the NbN/Al0.86Sc0.14N/NbN stack in short circuit ((0001)-oriented wurtzite film, N-terminated (111) electrodes) (8 cation planes thick, ordered alloy with zigzag chains of the rarer cation, rock-salt NbN strained to fit the film, single domain) was studied in r2SCAN+rVV10 (remark: not checked against measurements; an electrode reconstructed; an interface reacted), where its out-of-plane zero-field polarization of the structure in the film's middle (counted from the layered hexagonal structure) equals 119.7 μC/cm², its electric displacement field in the film's middle equals 118.2 μC/cm² and its out-of-plane strain in the film's middle (relative to the bulk at the same in-plane lattice) equals -0.3 %.